{"compound": "Pca2_1 Hf0.5Zr0.5O2 (010) slab in vacuum (6 cation layers)", "system": "polar axis c, Hf and Zr in alternate planes, 2×1 cell, bare, doped with 1 Sr for Hf and 1 O vacancy per 53 Å² cell, dopants in the second cation layer", "method": "LDA on r2SCAN+rVV10 geometries", "remark": "the same calculation in r2SCAN+rVV10 missed its lab check; includes a lasting rearrangement of the host with the dopants in the middle; includes a rearrangement of a face with the dopants in the middle", "energy of segregation from the centre of the film (negative if favourable) [eV per Sr]": 0.282}